formula & symmetry & method & result \\
\hline
La5PtSe4 & I4/mmm, no. 139 & r²SCAN+rVV10 & mean Bader basin volume (La) 23.1 Å³; mean Bader basin volume (Pt) 35.0 Å³; mean Bader basin volume (Se) 32.5 Å³ \\
MgPdTe & C2 & DFT-r2SCAN & mean Bader basin volume (Mg) 6.5 Å³; mean Bader basin volume (Pd) 22.2 Å³; mean Bader basin volume (Te) 35.1 Å³ \\